Computed values

formula	space group	functional	electron effective mass [m_0]	expt.
AgFeSe2	P-4m2	DFT-r2SCAN	2.40	-
LT-dimagnesium nickel tetrahydride	-	HSE06 with spin-orbit coupling where it matters	0.67	-
SnGeS2	Pmc21	DFT-r2SCAN	0.42	-
K2Mn2SbP	P4mm	DFT-r2SCAN	0.99	-
aurous bromide (AuBr)	P4_2/ncm	DFT-r2SCAN	0.73	-
MnThSe3	Cmcm	DFT-r2SCAN	1.14	-
TlAlO2	I-42d	DFT-r2SCAN	0.60	-
AlGeSe	R-3m	r2SCAN+rVV10	0.55	-
Ge2SiC3	Cmc2_1	DFT-r2SCAN	0.33	-
CaZn2O3	Cmc2_1	DFT-r2SCAN	0.35	-
Na2Pd3O4	Immm	DFT-r2SCAN	2.14	-
HgCdV4O12	P-1	DFT-r2SCAN	4.62	-
thortveitite-type cadmium diarsenate	C2/m	DFT-r2SCAN	0.31	-
LiGe2N3	Cmc2_1	DFT-PBEsol	0.32	-
silver monoiodide (AgI)	P-3m1	r2SCAN+D4	0.27	AgI (phase not stated): electron mass 0.53 m_e (weighted average over directions)
delafossite AuAlO2	R-3m	DFT-r2SCAN	0.58	-